{"compound": "cubic AuAl2 (purple plague)", "space_group": "Fm-3m, No. 225", "system": "Cl_{Au} center", "method": "r2SCAN + defect scattering theory", "remark": "not checked against measurements; spin-orbit coupling would change it", "Δρ_0/c in the dilute limit [μΩ cm per at.%]": 15.8}
{"compound": "gaseous TeOF⁻", "system": "singlet, anion of: fluorooxotellurium", "method": "ωB97X-D3(BJ)", "vibrational zero-point energy [eV]": 0.093}
{"compound": "reaction MoH2(EtCp)2* → MoH2(cyclo[C(CH2CH2)CHCHCHCH])(EtCp)* + H* on Mo(110)", "method": "harmonic transition-state theory on rev-vdW-DF2", "remark": "this method missed its lab check on barriers; it probably has a faster way to split", "log10 of the rate constant of the forward reaction in s⁻¹ at 200 °C": 6.3, "log10 of the rate constant of the forward reaction in s⁻¹ at 300 °C": 7.4, "log10 of the rate constant of the forward reaction in s⁻¹ at 400 °C": 8.1, "log10 of the site-normalized backward rate constant in s⁻¹ at unit coverages, 300 °C": 2.9, "log10 of the reaction probability per gas-surface collision at 300 °C": 0.0}
{"compound": "diamond cubic silicon", "space_group": "Fd-3m, No. 227", "system": "Y_{Si} center, spin state with total moment 0 μB for defect charge +1 and 1 μB for defect charge 0", "method": "HSE06", "(+1/0) CTL above the VBM [eV]": 0.25, "(+1/0) CTL below the CBM [eV]": 0.89}
{"compound": "the reaction Ni(tmeda)Cl2* + Al* → Ni(tmeda)Cl* + AlCl* on Al/Ni-terminated NiAl(110)", "system": "tmeda: tetramethylethylenediamine", "method": "RPBE//rev-vdW-DF2", "remark": "this method puts whole depositions too far uphill", "energy change of the surface reaction, each species adsorbed on its own [eV]": -1.99}
{"compound": "NF2 adsorbed on hydroxylated α-Al2O3(0001), with 15.3 bridging OH per nm²", "system": "coverage 0.73 per nm², intact", "method": "RPBE-D3//r2SCAN+rVV10", "remark": "not checked against measurements", "adsorbate binding energy E_b (more negative = stronger binding) [eV]": -0.18}
{"compound": "vacuum-separated Hf0.5Zr0.5O2 (011) slab containing 8 cation layers and constructed from the monoclinic structure (space group P21/c)", "system": "ordering: alternating Hf/Zr planes, cell: 2×1, adsorbates: none", "method": "r2SCAN+rVV10", "remark": "not checked against measurements", "surface stress along the 10.21 Å cell edge (tensile positive) [N/m]": -1.53, "in-plane surface stress normal to the 10.21 Å lattice vector (positive = tensile) [N/m]": 2.06, "absolute shear surface stress along the 10.21 Å lattice vector [N/m]": 0.28}
{"compound": "tricarbonyl(1,3-cyclohexadiene)ruthenium adsorbed on amorphous HfO2 with 6.7 OH per nm²", "system": "coverage 0.84 per nm², intact", "method": "rev-vdW-DF2//r2SCAN+rVV10", "remark": "not checked against measurements; one small patch, and a learned potential made the glass", "adsorbate binding energy E_b (more negative = stronger binding) [eV]": -0.84}
{"compound": "O-terminated TiN(111) (1 ML of O on the sites of the next N layer, with H on one third of the O atoms)", "system": "C atom (in C4H12N, which has no bond to the surface; bonded to 2 H, N and C) of reacted BuNH2 (turned into C4H12N (with H from the slab, with no bond to the surface)), adsorbate coverage of 1.08 per nm²", "method": "r2SCAN on r2SCAN+rVV10 geometries", "remark": "an idealized termination; other products may be lower; a charge-transfer final state, so the main line may lie higher", "final-state partial charge on C from Bader analysis, including the charge of the core hole [e]": -0.81, "Bader electrons gained by the adsorbate upon core-hole creation (overestimates the charge transfer)": 0.72}
{"compound": "orthorhombic ZrSi2 (zirconium disilicide)", "space_group": "Cmcm, No. 63", "system": "random distribution of silicon vacancies, defect-to-lattice-site ratio 5.9:100, corresponding to 9% of the silicon positions", "method": "r2SCAN on PBEsol geometries", "density of states at the Fermi level [states/(eV atom)]": 0.28}
{"compound": "InGaZnO4", "space_group": "P2/m", "system": "Ga on Zn's site next to a vacancy of Zn, Ga and Zn ordered in rows, charge 0, spin 1/2, about Cs symmetry, nucleus: Ga with 5 O at 1.86 to 2.15 Å, 4.47 Å from the atom with the most spin, mean of 2 alike", "method": "DD-PBE0 on HSE06 geometries", "remark": "this charge is never the stable one; the isotropic part lacks core polarization", "A_iso(⁶⁹Ga) [MHz]": -6.60, "⁶⁹Ga anisotropic hyperfine parameter b (A∥ = a + 2b) [MHz]": 0.42}
{"compound": "amorphous multicomponent oxide with In, Ga and Zn cations in a mole ratio of 1:2:1", "system": "In atom (bonded to 6 O; 2.53 Å from the defect) at interstitial H (charge -1; as a hydroxyl; nearest metals Ga at 2.4 Å, In at 2.5 Å, Ga at 2.8 Å, Ga at 2.9 Å and In at 3.0 Å)", "method": "r²SCAN", "remark": "such values missed their lab check, which had only other elements; a learned potential made the glass; it may ionize in a larger cell; metals trap two of the electrons, and in HSE06 such forms are almost never as stable as charge +1; includes a lasting rearrangement of the glass", "¹¹⁵In C_Q [MHz]": -137, "η_Q": 0.67}